formula; space group; case; theory; electron affinity (EA) [eV]
monoclinic ordered PbSe0.5Te0.5 (110) surface; #10; 3.8 Å thick layer; HSE12; 3.40